First-principles data

| Crystal | Symmetry | System | Method | Remark | Result |
|---|---|---|---|---|---|
| monoclinic Zn2Hg2SeS3 | C2, no. 5 | - | PET-OMAD-S (machine-learned potential) | - | polycrystalline transverse sound velocity 1.883 km/s; elastic Debye temperature θD 222.2 K |
| Li2AgSn | F-43m | - | HISS | without LO-TO splitting | highest phonon wavenumber at q = 0 (without LO–TO splitting) 336 cm⁻¹ |
| orthorhombic PdFe3B2 | Fmm2, no. 42 | - | r²SCAN | - | lattice parameter a 4.360 Å; unit-cell parameter b 7.373 Å; unit-cell parameter c 7.398 Å; density 8.255 g/cm3; mean nearest-neighbor separation 2.206 Å; average distance from Pd to its 15 nearest neighbors 2.573 Å |
| CoSn2 | Fm-3m | -0.5% biaxial strain in the (001) plane | HSE | - | N(E) within ~0.2 eV of EF 0.403 states/eV per atom; mean carrier speed at the Fermi energy 8.058 10⁵ m/s; total energy per atom referenced to zero strain 0.553 meV/atom; average in-plane normal stress (+ tensile, − compressive) -0.959 GPa |
| rhombohedral AlGaB3N5 | R3m, no. 160 | +1.5% biaxial strain parallel to (0001), zero out-of-plane strain | r²SCAN | - | ε(0) 10.5 |
| CdSn2ZnO4 | Pm | - | SCAN+rVV10 | - | harmonic average of the effective mass of holes over crystal directions 0.599 m0 |
| TiAlSi | P-62m | - | r²SCAN | - | intrinsic resistivity at 300 K 76.4 μΩ cm |
| monoclinic HfAl2N2 | C2/m, no. 12 | - | HSEsol | - | calculated band-gap energy 0.00 eV |
| CsLiMnTe2 | I-4m2 | -1.6% biaxial strain in the (001) plane | SevenNet-0 (machine-learned potential) | not the ground state | lowest ω_opt(Γ) (< 0 if imaginary) 32.51 cm⁻¹ |
| monoclinic KRbCs2Cl2F2 | P2/m, no. 10 | - | r²SCAN | - | formation energy from the elements -2.44 eV per atom |
| tetragonal MgC2 | P4_2/mnm, no. 136 | - | GGA-PBEsol | - | lowest ω_opt(Γ) (< 0 if imaginary) -103.4 cm⁻¹; average high-frequency dielectric constant 4.262; directionally averaged long-wavelength refractive index 2.065; extraordinary minus ordinary refractive index -0.173 |
| trigonal Ga3Cu2 | P-3m1, no. 164 | +1.5% [0001] uniaxial strain | PET-OMAD-S (machine-learned potential) | - | total energy per atom referenced to zero strain 0.918 meV/atom; uniaxial stress (tension positive) 1.323 GPa |